Calculated properties

Formula; Symmetry; System; Functional; net magnetization [μB/atom]
orthorhombic cobalt germanide Co2Ge; Pnma; (010)-plane biaxial strain: -2%; PBE; 0.3